1. VMo4 (space group R-3m): HSEsol+SOC density of states within about 0.2 eV of the Fermi energy 0.414 states/eV per atom
2. Ca₂Ag₂SeTeF₂ (space group P4mm): DFT-PBEsol (remark: doubtful) orientationally averaged electronic relative permittivity ε_r,∞ 6.775, long-wavelength index of refraction (isotropic average) 2.603
3. Cu₂SiO₄ (space group I4̄2d), (001) biaxial strain, ε = +0.8%: HSE03 cell volume per atom 11.3 Å3/atom
4. ordered YSc₀.₅Ga₀.₅N₂ (space group Pmmm): vdW-DF3-opt2 wavenumber of the lowest-lying optical phonon at the Brillouin zone centre (negative if imaginary) -208.6 cm⁻¹
5. MoRu (space group Pm3̄m): revTPSS density of states within about 0.2 eV of the Fermi energy 1.776 states/eV per atom, average Fermi velocity 3.735 10⁵ m/s, spin polarization near E_F 23.19 %, largest local spin magnetic moment μ_spin 0.393 μB
6. LaScInN₃ (space group Imm2): DFT-r2SCAN cell volume per atom 14.9 Å3/atom
7. WMoIrAl (space group Pmmm): HISS density of states within about 0.2 eV of the Fermi energy 0.247 states/eV per atom
8. zinc-blende ZnS (space group F-43m), +6.75% shear strain between [110] and [001]: DFT-PBEsol strain energy per atom 13.27 meV atom⁻¹, stress in shear 3.251 GPa
9. Ti₂ZrS₅Se (space group P3m1): DFT-HSE06 theoretical minimum direct band gap 0.528 eV
10. AuCuGa2O4 (space group P-6m2): PBEsol+U cell volume per atom 11.4 Å3/atom
11. In₂GaB₆ (space group R3̄m): DFT (LDA) wavenumber of the lowest-lying optical phonon at the Brillouin zone centre (negative if imaginary) -47.51 cm⁻¹
12. TiNiCu₂ (space group P4/nmm): DFT-HSE06 cell volume per atom 12.6 Å3/atom